Computed values

MnScO3 in R3m was studied in r2SCAN+U+rVV10, where its density equals 4.44 g/cm^3. Experimentally, MnScO3 (P63cm) has a density of 4350 kg/m³.
Within optB86b-vdW, Br4ClH3O2 in P1, No. 1 is found to have a net spin moment of 0.0 μ_B/atom.
BeH2Li in P4/mmm, No. 123 was studied in r2SCAN, where its formation energy from the elements equals 0.0 eV per atom.
Within r2SCAN, CoIn4LaMg in P4/mmm, No. 123 is found to have a net spin moment of 0.0 μ_B/atom.